Simulation summary

* LiYbGa in P-6m2: r²SCAN DOS near EF (about ±0.2 eV) 0.612 states/eV per atom
* InRbTe in Cmcm, in the unit cell of KInTe: optB88-vdW DOS near EF (about ±0.2 eV) 0.077 states/eV per atom